According to r²SCAN, Co2Al9 (P2_1/c, No. 14) has a transport spin polarization (negative if minority spins dominate) of 0.00 %, a lowest intraband plasma frequency over all polarization directions of 2.41 eV, a ħω_p (largest principal component) of 3.85 eV, a resistivity–mean free path product of 26.4 10⁻¹⁶ Ω m², a resistivity–mean free path product along the most favorable axis of 18.4 10⁻¹⁶ Ω m² and a worst-axis ρλ product of 38.9 10⁻¹⁶ Ω m².